When an O atom (bonded to 1 In and 2 Ga; 3.31 Å from the defect) at an O vacancy holding two H (charge 0; as two H on metals; the missing O was bonded to 2 Ga and 1 Zn; nearest metals Ga at 1.9 Å, Zn at 2.1 Å, Ga at 2.2 Å, In at 3.4 Å and Ga at 3.7 Å) in InGaZnO₄ (amorphous, low density, 5.24 g/cm³) is calculated with LAK on r2SCAN geometries (remark: such values missed their lab check; a learned potential made the glass), the ¹⁷O QCC (C_Q) is 5.38 MHz.